Compound	Case	Method	Remark	Result
the reaction CH3C(O)CHCCCH* → CH2C(O)CHCCCH* + H* on Rh(100)	-	rev-vdW-DF2	not checked against measurements	Δ<sub>r</sub>E for separately adsorbed species -0.18 eV
COH(ads) → CO(ads) + H(ads) on Al-terminated Ni<sub>2</sub>Al<sub>3</sub>(10-11)	-	optB88-vdW//rev-vdW-DF2	not checked against measurements	Δ<sub>r</sub>E for separately adsorbed species -0.71 eV
Zr<sub>2</sub>Al<sub>2</sub>O<sub>7</sub> with an amorphous structure	reaction Al-O + HCl → Al-Cl + H-O of one molecule with one Al-O bond, at one 1.83 Å bond picked for a low product, with the attacked Al bonded to 5 O, and the leaving O to 2 Al and 1 Zr at angles of 111° and 127° to the bond	rev-vdW-DF2 on r2SCAN+rVV10 geometries	the same calculation in r2SCAN+rVV10 missed its lab check on reaction energies; a learned potential made the glass; other bonds change too; the search is unsure in glasses with a metal; the molecule splits at another bond first; the attacked bond doesn't fully break	net reaction energy E<sub>rxn</sub> (reference: molecule in vacuum and empty glass matrix, negative values favorable) 0.15 eV
bond scission in Ta(NH<sub>2</sub>)(HI)I<sub>4</sub>* to give Ta(NH<sub>2</sub>)I<sub>4</sub>* and HI* on the N-terminated ε-TaN(10-11) slab	-	optB88-vdW//rev-vdW-DF2	this method puts whole depositions too far uphill	Δ<sub>r</sub>E for separately adsorbed species -3.53 eV
splitting of adsorbed SiCl<sub>2</sub>OCH<sub>3</sub> into adsorbed SiClOCH<sub>3</sub> and one chlorine adatom on the silicon-terminated (210) face of HfSi (axis lengths b < c < a)	-	rev-vdW-DF2	not checked against measurements	Δ<sub>r</sub>E for separately adsorbed species -0.16 eV
the reaction ZrCpCl3* + AlH3* → ZrCpCl2* + AlH3Cl* on Al-terminated D023-ZrAl3(110)	-	r2SCAN+rVV10//rev-vdW-DF2	this method puts whole depositions too far uphill	Δ<sub>r</sub>E for separately adsorbed species -0.18 eV
CH<sub>3</sub>N(CH)CHC(CH<sub>2</sub>)O* dissociation to CH<sub>3</sub>NCHC(CH<sub>2</sub>)O* and CH* on the mixed Ni/Si termination of NiSi(010) (b < a < c setting)	-	RPBE//rev-vdW-DF2	not checked against measurements	Δ<sub>r</sub>E for separately adsorbed species -0.53 eV
amorphous Si3N4 with 4.3 F and 4.3 NH per nm²	etch step (*N)2(*NH)SiF + HF(g) + NH3(g) → (*N)(*NH)SiF2 + *NH + NH3(g) (HF breaking the Si-N back bond (to *N), with NH3 as the proton's relay), at the Si that starts bonded to F at 1.59, N at 1.69, N at 1.80 and N at 1.84 Å, whose 1.84 Å bond breaks, 1.16 nm² cell	r2SCAN+rVV10	not checked against measurements; its edge-sharing tetrahedra may be unusually reactive; one patch of a glass that a learned potential made; one site of one small amorphous model; the surface is metastable, as it has a lower form	ΔE (separated reactants → separated products) -2.29 eV; relative energy of the adsorbed product state (separated reactants = 0) -2.79 eV; energy required to desorb the volatile reaction product 0.50 eV
loss of one H atom from adsorbed CH<sub>3</sub>CH<sub>2</sub>CH<sub>2</sub>C to the Ir(100) surface, leaving CH<sub>3</sub>CH<sub>2</sub>CHC* and H*	-	rev-vdW-DF2	not checked against measurements	Δ<sub>r</sub>E for separately adsorbed species -0.10 eV
SiCl<sub>2</sub>OCH(CH<sub>3</sub>)<sub>2</sub>(a) → SiClOCH(CH<sub>3</sub>)<sub>2</sub>(a) + Cl(a) on Ti<sub>5</sub>Si<sub>3</sub>(0001)-Si/Ti	-	RPBE//rev-vdW-DF2	not checked against measurements; the program warned about an electronic state	Δ<sub>r</sub>E for separately adsorbed species -1.16 eV
the reaction AlH(CH3)2* → Al(CH3)2* + H* on Al-terminated RuAl(100) precovered with 1.9 chd per nm²	1.61 nm² cell, chd: 1,3-cyclohexadiene	rev-vdW-DF2	this method puts whole depositions too far uphill; the program warned about an electronic state	Δ<sub>r</sub>E for separately adsorbed species 0.62 eV
elementary reaction cyclo[CCCHCHCHCH]_ads → cyclo[CCCCHCHCH]_ads + H_ads over Si/Ti-terminated C54-type TiSi<sub>2</sub>(131) (axis setting a < b < c)	-	r2SCAN+rVV10//rev-vdW-DF2	not checked against measurements	Δ<sub>r</sub>E for separately adsorbed species 0.75 eV